Simulation summary

1. wurtzite gallium nitride (P63mc, No. 186), arsenic on the nitrogen site neighboring phosphorus on the nitrogen site, charge +1, spin 1/2, about C1 symmetry, nucleus: Ga with 3 N at 1.92 to 1.93 Å and 1 As at 2.29 Å, 2.29 Å from the atom with the most spin, the lower in isotropic coupling's size of 2 such: r2SCAN on HSE06 geometries ⁶⁹Ga quadrupolar coupling constant CQ 18.0 MHz, Voronoi atomic spin population ρ 0.000 electrons
2. monoclinic hafnium oxide (P21/c, No. 14), strontium on the hafnium site neighboring a copper interstitial, charge state +1: r²SCAN net atomic charge from Bader analysis for one O atom 1.4 Å from the center of the defect -1.15 e, net atomic charge from Bader analysis for one O atom 1.5 Å from the center of the defect -1.15 e, net atomic charge from Bader analysis for one O atom 2.4 Å from the center of the defect -1.35 e, net atomic charge from Bader analysis for one O atom 2.7 Å from the center of the defect -1.28 e, net atomic charge from Bader analysis for one Hf atom 2.8 Å from the center of the defect 2.60 e, net atomic charge from Bader analysis for one O atom 2.9 Å from the center of the defect -1.35 e
3. rock-salt PbSe (Fm-3m), interstitial As: r2SCAN+rVV10 with HSE06 band edges (remark: a lower state may be missing; this method missed its lab check on levels) zero-phonon line (ZPL) for electron capture at q = 0 0.38 eV, Franck–Condon shift for electron capture at charge 0 0.15 eV, average vibrational quantum for electron capture by a centre of charge 0 13 meV, lower limit on the Huang–Rhys factor for electron capture by a center of charge 0 11.5, classical electron capture barrier ΔEb (initial charge 0) 0.08 eV, PL FWHM (300 K, electron capture, initial charge 0) 0.21 eV
4. diamond(111), with one H on each top C atom, after replacing 1.1 H per nm² by F, reaction H(surface) + 1/2 F2(g) → F(surface) + 1/2 H2(g), 0.88 nm² slab cell: r2SCAN+rVV10 (remark: this method missed its lab check on metals) average reaction energy from zero to this coverage -2.20 eV
5. single Ti adatom on monolayer h-BN: transition-state theory on HSE06//r2SCAN+rVV10 with r2SCAN+rVV10's prefactor (remark: the same calculation in r2SCAN+rVV10 missed its lab check on barriers; only a scale, as the barrier is under 3 kT) surface-diffusion hop rate per path, lowest-barrier direction, 400 °C 3.2e+11 s⁻¹
6. solid Eu(C4H14NSi2)3(thf)2 (C4H14NSi2 has SMILES C[SiH](C)[N-][SiH](C)C), crystal of discrete molecules packed in P21/c, 4 f.u. in the primitive cell: r2SCAN+rVV10//rev-vdW-DF2 (remark: the same calculation in rev-vdW-DF2 missed its lab check on differences between like compounds) electronic energy change on sublimation (no vibrational terms) 170.8 kJ mol⁻¹, ΔH_sub(298 K) estimated as ΔE_static − 2RT 165.8 kJ mol⁻¹
7. Al3As4In (P-43m, No. 215), iridium on the indium site, alloy with ordered site occupancies: r2SCAN with HSE06 band edges (remark: spin-orbit coupling matters here, and is left out; less sure for a partly filled d or f shell) (+2/+1) charge transition level above the VBM 0.31 eV, (+2/+1) charge transition level below the CBM 1.84 eV, (+1/0) charge transition level above the VBM 0.87 eV, (+1/0) charge transition level below the CBM 1.28 eV, (0/−1) charge transition level above the VBM 1.21 eV, (0/−1) charge transition level below the CBM 0.94 eV
8. MoP(PF3)* dissociation to MoP* + PF3* on β-Mo2N(001) (Mo/N termination): optB88-vdW//rev-vdW-DF2 (remark: the same calculation in rev-vdW-DF2 missed its lab check; an earlier saddle may be higher; further bonds break past the saddle) reaction barrier measured from the adsorbed reactant 0.53 eV
9. In-Ga-Zn oxide (amorphous, 4:1:1 metal atomic ratio), In atom (bonded to 5 O; 3.20 Å from the defect) at an O vacancy (charge +2; the missing O was bonded to 2 In and 1 Zn; nearest metals Zn at 1.9 Å, In at 1.9 Å, In at 2.3 Å, In at 3.1 Å and In at 3.2 Å): HSE06 on r2SCAN geometries (remark: such values missed their lab check, which had only other elements; a learned potential made the glass) C_Q (e²qQ/h) of ¹¹⁵In -242 MHz
10. Sb substituting for one Al atom in the outermost atomic layer of Al-terminated NiAl(100): rev-vdW-DF2 (remark: this method missed its lab check on pure metals; the clean slab may be magnetic; run without spin, though it may be magnetic; metastable, as the impurity lies lower away from the site) E_form(Sb_Al) with respect to SbH3(g) − 3/2 H2(g) and solid Al -1.62 eV
11. amorphous In-Zn mixed oxide with a molar In-to-Zn ratio of 2:1, Zn atom (neighbours O at 1.83, 1.84 and 1.93 Å; nearest metal Zn at 3.13 Å; 2.41 Å from the defect) at an O vacancy (charge +2; the missing O was bonded to 1 In and 3 Zn; nearest metals Zn at 1.9 Å, Zn at 2.3 Å, Zn at 2.4 Å, In at 2.5 Å and In at 3.3 Å): r2SCAN ΔSCF (remark: not checked against measurements; a learned potential made the glass; without the cell's charged background, about 0.2 eV higher per unit of positive charge) Zn 2p XPS binding energy shift vs. the mean over Zn atoms in the defect-free film 0.51 eV
12. α-Al2O3 (R-3c), Os on Al's site, charge +1, spin 1, about C1 symmetry, nucleus: Al with 6 O at 1.85 to 1.97 Å, 3.3 Å from the atom with the most spin: HSE06 (remark: not fully relaxed; the isotropic part lacks core polarization) aluminum-27 A-tensor principal value closest to zero 6.67 MHz, intermediate-magnitude principal value of the ²⁷Al hyperfine tensor 6.83 MHz, aluminum-27 A-tensor principal value with the largest magnitude 10.0 MHz
13. Al8As7Sb (F-43m, No. 216), beryllium on the aluminum site, ordered alloy, 16e, local environment 3As+1Sb, average bond 2.49 Å: r2SCAN with HSE06 band edges (remark: this method missed its lab check) maximum stable charge state 0.00 e, q_min (lowest stable charge state) -1 e
14. monoclinic zirconia (P21/c, No. 14), scandium on the zirconium site neighboring scandium on the zirconium site, charge -1, spin 1/2, about C1 symmetry, nucleus: Sc with 7 O at 2.06 to 2.35 Å, part of the defect, 2.19 Å from the atom with the most spin: PBEsol on HSE06 geometries (remark: transition-metal guests' couplings missed their lab check; this charge is never the stable one) ⁴⁵Sc isotropic hfc constant -10.0 MHz, (A∥ − a_iso)/2 for the ⁴⁵Sc nucleus -0.25 MHz
15. amorphous In-Ga mixed oxide with a molar In-to-Ga ratio of 1:2, O atom (bonded to 1 In and 2 Ga at 1.84 to 2.14 Å), no defects, quench #6: r2SCAN with semicore states (remark: such values missed their lab check; a learned potential made the glass) C_Q(¹⁷O) 6.61 MHz
16. zinc-blende InP (F-43m), Cu on In's site, net spin 1 μB at charge -1 and 0 μB at charge -2: HSE06 (remark: such values missed their lab check) E_rel (q = -1, from the q = -2 geometry) 0.12 eV, Huang–Rhys factor S for relaxation in charge state -1 from the geometry of charge state -2 8.1, accepting-mode phonon energy ħΩ for charge state -1, along the -1/-2 configuration coordinate 13 meV, E_rel (q = -2, from the q = -1 geometry) 0.13 eV, Huang–Rhys factor S for relaxation in charge state -2 from the geometry of charge state -1 8.4, accepting-mode phonon energy ħΩ for charge state -2, along the -1/-2 configuration coordinate 13 meV
17. gas-phase abstraction Ru(acac)2(CO)2 + OH → Ru(CH3C(O)CHC(CH2)O)(acac)(CO)2 + H2O, acac: acetylacetonate: transition-state theory with Eckart tunneling on PW6B95-D3(BJ)//ωB97X-D3(BJ) (remark: not checked against measurements; overstated, as the saddle lies below the reactants) log₁₀ of the second-order rate constant (cm³ molecule⁻¹ s⁻¹) in the infinite-pressure limit at 100 °C -11.7, log₁₀ of the second-order rate constant (cm³ molecule⁻¹ s⁻¹) in the infinite-pressure limit at 200 °C -12.0, log₁₀ of the second-order rate constant (cm³ molecule⁻¹ s⁻¹) in the infinite-pressure limit at 300 °C -12.2, log₁₀ of the second-order rate constant (cm³ molecule⁻¹ s⁻¹) in the infinite-pressure limit at 400 °C -12.3
18. orthorhombic Hf0.5Zr0.5O2 between W(001) electrodes, W atom (bonded to 1 H at 1.85 Å and 10 W at 2.70 to 3.24 Å; bonded to the added H; 3.1 Å into the electrode from the electrode's outer plane that the polarization points towards) at interstitial H (3.0 Å into the electrode from the electrode's outer plane that the polarization points towards) in a stack: r²SCAN (remark: one small model of the interface) topological (Bader) charge of W in the ground state 0.12 e
19. Ni2Si (dinickel silicide) (Pnma, No. 62), gallium on the silicon site: r²SCAN (remark: not checked against measurements) Ga impurity formation energy, referenced to bulk Ga and bulk Si 0.47 eV
20. In-Ga-Zn oxide (amorphous, 2:3:1 metal atomic ratio), In atom (bonded to 6 O at 2.11 to 2.43 Å), no defects, quench #8: r2SCAN with semicore states (remark: such values missed their lab check, which had only other elements; a learned potential made the glass) C_Q (e²qQ/h) of ¹¹⁵In -204 MHz
21. the reaction ScCp3* → Sc(cyclo[CCHCHCHCH])Cp2* + H* on Al/Sc-terminated Al3Sc(111) precovered with 3.4 C2H5 per nm², 2.03 nm² cell: rev-vdW-DF2 (remark: this method missed its lab check on clean surfaces' barriers; the surface itself rearranges; the layer rearranges into a higher form than its reference, and a lower one may exist; any barrier to entering the layer is left out) transition-state energy relative to the gas-phase reactant 0.06 eV
22. amorphous In-Ga oxide (In:Ga = 1:1), O atom (bonded to 2 In and 1 Ga; 3.41 Å from the defect) at interstitial H (charge -1; as a hydroxyl; nearest metals Ga at 2.3 Å, Ga at 2.6 Å, In at 2.6 Å, Ga at 2.7 Å and In at 2.7 Å): HSE06 on r2SCAN geometries (remark: such values missed their lab check; a learned potential made the glass; metals trap two of the electrons, and in HSE06 such forms are almost never as stable as charge +1; includes a lasting rearrangement of the glass) C_Q(¹⁷O) 3.09 MHz
23. wurtzite Al0.67Sc0.33N(0001) capacitor with short-circuited Mo(110) electrodes, 8 cation planes thick, ordered alloy with zigzag chains of the rarer cation, bcc Mo strained to fit the film, single domain, with Ti in place of the metal of the electrode's first plane at its top interface, at the top electrode: RPBE on r2SCAN+rVV10 geometries (remark: the same calculation in r2SCAN+rVV10 missed its lab check; an interface reacted; includes any change in the interface's bonding) ferroelectric modulation of the electron barrier height (polarisation away from minus towards the electrode) -0.31 eV
24. NiSi (Pnma), randomly placed Cu atoms on Ni sites, 6.2 per 100 lattice sites, or 12% of the Ni sites: PBEsol r.m.s. atomic displacement √⟨u²⟩ relative to the lattice sites 0.05 Å, max. principal strain vs. ideal crystal of equal volume, any cell, ±2 % points 2.8 %
25. the reaction SiH3CH3* → CH3* + SiH3* on Si-terminated C54-TiSi2(111) precovered with 8.8 Br per nm², 1.36 nm² cell: RPBE//rev-vdW-DF2 (remark: the layer has a lower arrangement that the search missed; the surface itself rearranges; the search may have missed a lower arrangement of the layer; may include a further rebuilding of the surface; the layer is metastable; only an estimate, as no saddle converged; it binds differently on the clean surface) change in transition-state energy from the clean surface, with both energies relative to the gas 2.33 eV
26. PH3 adsorbed on Co(0001) precovered with 1 ML H in fcc hollows, associative (non-dissociative) adsorption at 1.19 nm⁻²: rev-vdW-DF2 minimum P-Co distance between adsorbate P and surface Co 2.21 Å
27. In-Ga-Zn oxide (amorphous, 1:3:6 metal atomic ratio), O atom (bonded to 1 In, 1 Ga and 1 Zn; to 1 In, 1 Ga and 2 Zn without the defect; 2.50 Å from the defect) at an O vacancy (charge +2; the missing O was bonded to 1 Ga and 2 Zn; nearest metals Zn at 2.3 Å, Zn at 2.4 Å, Ga at 2.5 Å, Zn at 2.9 Å and Ga at 3.0 Å): r²SCAN (remark: not checked against measurements; a learned potential made the glass; without the cell's charged background, about 0.2 eV higher per unit of positive charge; with the core hole its sign may differ) ΔEB(O 1s, initial state) with respect to the pristine-film O average 0.29 eV, O 1s binding energy shift in the initial-state approximation, relative to the same atom without the defect -0.09 eV
28. Ge on Ga's site with added H near the interface of Al2O3 on GaN(0001), depth 3.5 Å in the GaN, Ga-polar (0001) face against Al2O3, interface 1: HISS (remark: one site in one model; one charge is only metastable; the passivant doesn't stay bonded at the defect; its depth differs with its charge; the same calculation in HSE06 missed its lab check) trap energy ET − EV for the +2/+1 transition, with respect to the GaN valence band 4.84 eV
29. amorphous Ga-Zn mixed oxide with a molar Ga-to-Zn ratio of 1:1, Zn atom (neighbours O at 1.90, 1.92 and 1.93 Å; nearest metal Ga at 3.20 Å; 2.56 Å from the defect) at an O vacancy holding one H (charge 0; as H on metal; the missing O was bonded to 2 Ga and 2 Zn; nearest metals Zn at 1.8 Å, Ga at 2.1 Å, Zn at 2.6 Å, Ga at 2.8 Å and Zn at 3.1 Å): r²SCAN (remark: a learned potential made the glass; it may ionize in a larger cell; this form is never the stable one in HSE06) s-channel spin population in the atom's projector augmented-wave sphere 0.019 electrons, p-electron spin moment of the atom within its PAW sphere 0.006 electrons, d-orbital spin population in the atom's PAW sphere 0.000 electrons
30. step Ni(CH2CHCH2)* + H* ⟶ CH3CHCH2* + Ni* on the Ni(111) slab: harmonic transition-state theory on optB88-vdW//rev-vdW-DF2 (remark: the same calculation in rev-vdW-DF2 missed its lab check on barriers; the saddle is only one stage's, and another may be higher; DFT didn't follow the whole path) 200 °C forward rate constant per site at unit coverages, log10(k/s⁻¹) 3.4, 300 °C forward rate constant per site at unit coverages, log10(k/s⁻¹) 4.9, 400 °C forward rate constant per site at unit coverages, log10(k/s⁻¹) 6.0, lg(k_rev/s⁻¹) at 300 °C, site-normalised, unit coverages 9.4
31. single interstitial Rh atom in a-CaMgSi2O6, charge state -1, averaged over the lowest-energy site in each cell: r²SCAN (remark: a learned potential made the glass) electrons lost by Rh according to Bader charge analysis -0.65 e, total spin magnetic moment 0.0 μ_B
32. wurtzite aluminum nitride, antimony on the nitrogen site, charge +3, spin 3/2, about C3v symmetry, nucleus: Sb with 4 Al at 2.54 to 2.55 Å, part of the defect and with the most spin: HSE06 (remark: the ground state is unsure; the isotropic part lacks core polarization) ¹²¹Sb principal hyperfine coupling constant of smallest magnitude 17.9 MHz, ¹²¹Sb principal hyperfine coupling constant of intermediate magnitude 44.0 MHz, largest-magnitude principal component of A(¹²¹Sb) 44.0 MHz